Computed values

AuCuI2 [P3m1] | GGA-PBE | cell parameter a: 4.422 Å | unit-cell edge length c: 7.382 Å | crystallographic density Dx: 6.832 g/cm^3 | mean nearest-neighbour distance: 2.666 Å | shortest interatomic contact: 2.619 Å